With DD-PBE0 on HSE06 geometries, we obtain for the F_O–Sc_Mg center in B1 MgO (+1 charge state, S = 1/2, near-C2v symmetry) a net spin on all the F atoms of 0.04 electrons, a net spin on all the Mg atoms of 0.05 electrons, a net spin on all the O atoms of 0.14 electrons and a net spin on all the Sc atoms of 0.77 electrons.

With r2SCAN on HSE06 geometries, we obtain for the F_O–Y_Hf center in o-HfO2 [Pca2_1] (defect charge -1, S = 1/2, O position (3 × Hf, d_avg = 2.10 Å), ~C1 point symmetry) (remark: this charge is never the stable one; the electron may be partly the host's own) a net spin on all the F atoms of 0.01 electrons, a net spin on all the Hf atoms of 0.63 electrons, a net spin on all the O atoms of 0.36 electrons and a net spin on all the Y atoms of 0.00 electrons.

Calculations on the F_O–F_O center in rutile TiO2 (spin-1/2 center with charge +1 and roughly C1 symmetry) with PBEsol on HSE06 geometries (remark: this charge is never the stable one) yield a net spin on all the F atoms of 0.00 electrons, a net spin on all the O atoms of 0.02 electrons and a net spin on all the Ti atoms of 0.98 electrons.

With DFT-HSE06, we obtain for the F_O–Ti_Zr center in baddeleyite (ZrO2) (Q = -1, S = 1, O site, CN 3, avg. d(O–Zr) = 2.09 Å, ~C1) a net spin on all the F atoms of 0.02 electrons, a net spin on all the O atoms of 0.24 electrons, a net spin on all the Ti atoms of 1.59 electrons and a net spin on all the Zr atoms of 0.14 electrons.

Calculations on the F_O–F_O center in sinoite (Si2N2O) (q = -1, S = 1/2, approximate Cs symmetry) with DFT-HSE06 (remark: this charge is never the stable one) yield a net spin on all the F atoms of 0.18 electrons, a net spin on all the N atoms of 0.20 electrons, a net spin on all the O atoms of 0.01 electrons and a net spin on all the Si atoms of 0.61 electrons.

With DFT-HSE06, we obtain for the F_O–Zr_La center in hexagonal La2O3 [P-3m1] (defect charge +1, S = 1/2, O position (6 × La, d_avg = 2.73 Å), ~C1 point symmetry) a net spin on all the F atoms of 0.00 electrons, a net spin on all the La atoms of 0.26 electrons, a net spin on all the O atoms of 0.42 electrons and a net spin on all the Zr atoms of 0.32 electrons.